1. half-Heusler LuPtBi: DFT-PBE mean density of states in a window of roughly ±0.2 eV centred on E_F 0.083 states/eV per atom, VRH shear modulus G 40.22 GPa, E_Hill 105.3 GPa, c11 143.5 GPa, c12 66.06 GPa, c44 41.25 GPa
2. IrCoNi2Si4 (space group Pm): DFT-PBE mean density of states in a window of roughly ±0.2 eV centred on E_F 0.372 states/eV per atom
3. GaY2BAs4 (space group Pm): optB88-vdW mean density of states in a window of roughly ±0.2 eV centred on E_F 0.147 states/eV per atom
4. orthorhombic KYCrO3 (space group Imm2, orthorhombic): DFT-PBE (remark: not the ground state) mean density of states in a window of roughly ±0.2 eV centred on E_F 0.366 states/eV per atom, electron spin polarization in an energy window around E_F 67.90 %, maximum local spin moment 3.093 μ_B
5. Hf2WPtSi4 (space group Pm): DFT-PBE mean density of states in a window of roughly ±0.2 eV centred on E_F 0.371 states/eV per atom
6. tetragonal NiPtAgAl (space group P4mm, tetragonal): WC mean density of states in a window of roughly ±0.2 eV centred on E_F 0.455 states/eV per atom, average v_F 5.216 10⁵ m/s
7. hexagonal zinc germanium dinitride (ZnGeN2) (space group P-6m2, hexagonal), P = 8 GPa: r2SCAN+D3(BJ) mean density of states in a window of roughly ±0.2 eV centred on E_F 0.286 states/eV per atom
8. rhombohedral SbBN2 (space group R3m, rhombohedral), (0001) in-plane biaxial strain of -0.8%: DFT-PBEsol mean density of states in a window of roughly ±0.2 eV centred on E_F 0.224 states/eV per atom, average v_F 5.047 10⁵ m/s, E_strained − E_unstrained 2.203 meV/atom, average in-plane stress (tensile positive) -4.283 GPa
9. Mo2ReS5Se, sheet, uniaxial strain ε_xx = -2%, x ∥ shortest lattice vector: DFT-PBEsol mean density of states in a window of roughly ±0.2 eV centred on E_F 0.515 states/eV per atom, E_strained − E_unstrained 4.545 meV/atom, uniaxial membrane stress (negative in compression) -2.180 N/m
10. Na3Sb (space group Pmm2): DFT-r2SCAN (remark: doubtful) mean density of states in a window of roughly ±0.2 eV centred on E_F 0.217 states/eV per atom, average v_F 7.014 10⁵ m/s
11. hexagonal NaSb (space group P63/mmc, hexagonal), initial structure: wurtzite: DFT (LDA) mean density of states in a window of roughly ±0.2 eV centred on E_F 0.706 states/eV per atom
12. rhombohedral PbGe3 (space group R3m, rhombohedral): rev-vdW-DF2 mean density of states in a window of roughly ±0.2 eV centred on E_F 0.170 states/eV per atom, average v_F 6.186 10⁵ m/s